With WC, we obtain for CoPt2Pd in P4/mmm (spins up-down-up-down) a magnetic moment of 0.00 μB/atom. Calculations on Li2Ta2SeS3 in P3m1 with DFT-r2SCAN yield an elastic constant C13 of 37.70 GPa, an elastic constant C33 of 135.8 GPa, an elastic constant C44 of 48.79 GPa, a Poisson's ratio (Hill average) of 0.215, a longitudinal speed of sound in a polycrystal of 4.912 km/s and a transverse speed of sound in a polycrystal of 2.959 km/s. With WC, we obtain for InAl4N2As3 in I-4m2 a density of states within about 0.2 eV of the Fermi level of 0.126 states/eV per atom. With DFT-r2SCAN, we obtain for Ta2ScLuO8 in P2, No. 3 (+0.75% biaxial strain in the (100) plane) a lattice constant a of 4.882 Å, a lattice constant b of 5.754 Å, a lattice constant c of 5.219 Å, a density of 8.046 g/cm³, a mean distance to the nearest neighbour of 1.968 Å and a shortest distance from Sc to its first shell of neighbours of 2.112 Å.